DFT results

Cr-Pt-In compound CrPt<sub>2</sub>In [P4/mmm, No. 123], (001) plane strained biaxially by +2.4%, remaining dimensions unchanged by WC -> total magnetic moment per atom 0.00 Bohr magnetons per atom
Co-In-Ag-Cu compound Co<sub>2</sub>InAg<sub>3</sub>Cu<sub>4</sub> [Amm2, No. 38] by WC -> total magnetic moment per atom 0.32 Bohr magnetons per atom